DFT results

Within SevenNet-0 (machine-learned potential), Ta-site Ce (Ce(Ta)) in anti-CdI2-type Ta2C (site fraction 1/18) is found to have a substitutional energy of 1.07 eV.
Within DFT-r2SCAN, vanadium-site Ti (Ti(V)) in NiV2S4 (No. 2) (site fraction 1/10) is found to have a substitutional energy of -1.05 eV.
Within DFT-HSE06, Nb-site Li (Li(Nb)) in A15 Nb3Ge (site fraction 1/24) is found to have a substitutional energy of 0.60 eV.
Ga-site Pb (Pb(Ga)) in LaRhGa (No. 129) (site fraction 1/8) was studied in DFT-PBEsol, where its substitutional energy equals 0.77 eV.
Al-site In (In(Al)) in beta-AgAlO2 (site fraction 1/8) was studied in revTPSS (remark: doubtful: it includes the strain energy of another functional's geometry), where its substitutional energy equals 4.74 eV.
Within DFT-PBEsol, Pt-site W (W(Pt)) in A15 Nb3Pt (site fraction 1/8) is found to have a substitutional energy of 1.17 eV.
Within MACE-MPA-0+D3(BJ) (machine-learned potential), In-site Be (Be(In)) in thortveitite-type In2Ge2O7 (No. 12) (site fraction 1/6) is found to have a substitutional energy of 0.17 eV.
Li-site Pt (Pt(Li)) (next to 1 As, 3 Li and 2 Sb) in Cs2Li4AsSb (No. 25) (site fraction 1/16) was studied in DFT-PBEsol, where its substitutional energy equals 0.91 eV.
Within DFT-r2SCAN, Cu-site Au (Au(Cu)) in K2NaCuF6 (No. 225) (site fraction 1/4) (remark: doubtful: it includes the strain energy of another functional's geometry) is found to have a substitutional energy of 3.37 eV.
Within TPSS, Y-site Lu (Lu(Y)) in ThSi2-type YSi2 (No. 141) (site fraction 1/10) (remark: doubtful: it includes the strain energy of another functional's geometry) is found to have a substitutional energy of 0.15 eV.
Cu-site Ag (Ag(Cu)) in WPd3Cu2 (No. 123) (site fraction 1/8) was studied in DFT-r2SCAN, where its substitutional energy equals 0.39 eV.
Within optB88-vdW, S-site Ga (Ga(S)) (site 2 of 3) in HfS3 (No. 11) (site fraction 1/24) (remark: doubtful: it includes the strain energy of another functional's geometry) is found to have a substitutional energy of 1.00 eV.
Within SevenNet-0 (machine-learned potential), Hg substituting for In in Ca2PdIn (P4/mmm) (1 in 8) is found to have a substitutional energy of -0.15 eV.
Te-site Sb (Sb(Te)) in ordered ZnSe0.75Te0.25 (No. 38) (site fraction 1/4) was studied in PET-OMAD-S (machine-learned potential), where its substitutional energy equals 1.43 eV.
Cu-site Ni (Ni(Cu)) in BaCuSn (No. 194) (site fraction 1/8) was studied in BEEF-vdW (remark: doubtful: it includes the strain energy of another functional's geometry), where its substitutional energy equals 0.20 eV.
Within optB88-vdW, Al-site Cd (Cd(Al)) in ZrRuAl (No. 157) (site fraction 1/9) (remark: doubtful: it includes the strain energy of another functional's geometry) is found to have a substitutional energy of 1.46 eV.
Within DFT-PBEsol, Ta substituting for Ti (next to 12 Ti) in Ti4Zn (I4/mmm) (1 in 20) is found to have a substitutional energy of 0.16 eV.
C substituting for S in Zr2PS2 (R-3m) (1 in 14) was studied in rVV10, where its substitutional energy equals 3.52 eV.
Within DFT-HSE06, Mg substituting for Mo in ZnMoO4 (P2/c) (1 in 4) (remark: doubtful: it includes the strain energy of another functional's geometry) is found to have a substitutional energy of 7.99 eV.
Cd substituting for Au in Ni2AuSn4 (R-3m) (1 in 4) was studied in DFT-PBEsol, where its substitutional energy equals 0.65 eV.
Within DFT-HSE06, Mg-site Al (Al(Mg)) in Mg3Zr4 (No. 176) (site fraction 1/12) is found to have a substitutional energy of -0.71 eV.
Ge-site Ir (Ir(Ge)) in GeS2 (No. 122) (site fraction 1/10) was studied in DFT (LDA) (remark: doubtful: it includes the strain energy of another functional's geometry), where its substitutional energy equals 2.29 eV.
Within DFT-r2SCAN, Ta-site Zr (Zr(Ta)) in TaNb2Ge6 (No. 21) (site fraction 1/4) is found to have a substitutional energy of -0.98 eV.
Sc-site Cd (Cd(Sc)) (15-fold site) in Sc5Si3 (No. 193) (site fraction 1/20) was studied in r²SCAN+SOC (remark: doubtful: it includes the strain energy of another functional's geometry), where its substitutional energy equals 1.56 eV.
As substituting for P in BaPd2PSb (Fmmm) (1 in 6) was studied in DFT-r2SCAN, where its substitutional energy equals -0.04 eV.
Within DFT-PBEsol, Bi-site Sn (Sn(Bi)) in Bi2O2Te (No. 139) (site fraction 1/10) is found to have a substitutional energy of 0.12 eV.
Within DFT-PBEsol, Pd substituting for Pt (site 3 of 3) in RhPt5 (P4/mmm) (1 in 45) is found to have a substitutional energy of 0.05 eV.
Within DFT-HSE06, As-site Ge (Ge(As)) in ordered GaP0.75As0.25 (No. 36) (site fraction 1/4) (remark: doubtful: it includes the strain energy of another functional's geometry) is found to have a substitutional energy of 1.89 eV.
Within r²SCAN+rVV10+SOC, Bi substituting for Se (site 2 of 3) in Mg2Pb5S4Se3 (Cm) (1 in 9) is found to have a substitutional energy of 2.50 eV.
Within DFT-r2SCAN, O-site F (F(O)) (site 1 of 3) in Mg3MnO4 (No. 47) (site fraction 1/16) is found to have a substitutional energy of 2.71 eV.
C-site Cl (Cl(C)) in rock-salt TiC (site fraction 1/27) was studied in DFT-PBEsol (remark: doubtful), where its substitutional energy equals 0.36 eV.
Within SevenNet-0 (machine-learned potential), Fe substituting for Cu (4-fold site) in Ca2Cu3NiAs4 (P-4m2) (1 in 12) is found to have a substitutional energy of 0.09 eV.